DFT results

* orthorhombic Ge1 Hf2 O8 Sn1 (C222, orthorhombic): r2SCAN+D3(BJ) harmonic average of the effective mass of holes over crystal directions 2.467 m₀, maximum zone-centre vibrational frequency of the computational cell 843.5 cm^-1, ΔE_mix vs. I-4m2 HfSnO4 and I-4m2 HfGeO4 5.836 meV/atom
* trigonal S4 Sn1 Ti1 (P3m1, trigonal): r2SCAN+D3(BJ) (remark: doubtful) harmonic average of the effective mass of holes over crystal directions 0.279 m₀